We ran r2SCAN on an O atom (bonded to 1 In, 1 Ga and 2 Zn; 1.99 Å from the defect) at an O vacancy (charge +2; the missing O was bonded to 1 In and 2 Ga; nearest metals Ga at 1.6 Å, Ga at 2.1 Å, In at 2.3 Å, In at 3.3 Å and Zn at 3.6 Å) in a-InGaZnO$_{4}$ (cooling rate 270 K/ps) (remark: such values missed their lab check; a learned potential made the glass; includes a lasting rearrangement of the glass) and found that its C_Q (e²qQ/h) of ¹⁷O is -3.04 MHz and its electric field gradient asymmetry parameter is 0.48.